Σ59 (553)[1-10] symmetric tilt grain boundary in fluorite CoSi2 by r²SCAN (remark: not checked against measurements; may include another fault beside the boundary; a lower structure may exist; may depend on the cell's size) -> work of separation per unit area 2.69 J/m²